crystal & symmetry & system & theory & work function φ [eV] \\
\hline
Ca$_{3}$MgNi$_{2}$(100) surface & C2/m, #12 & Ca-terminated, with Ca and Ca beneath & r2SCAN+rVV10 & 2.93 \\
Ta$_{4}$Zn$_{3}$(10$\bar{1}$1) surface & P6/mmm, #191 & Ta-terminated, with Ta and Zn beneath & r2SCAN meta-GGA & 3.96 \\
NiGaCr$_{4}$Se$_{8}$(111) surface & F$\bar{4}$3m, #216 & Ga-terminated, with 4 Se beneath & r2SCAN meta-GGA & 5.90 \\
RuRhZnSn & F-43m & (100) surface, ending in half a plane of RuRh over ZnSn & r2SCAN meta-GGA & 4.01 \\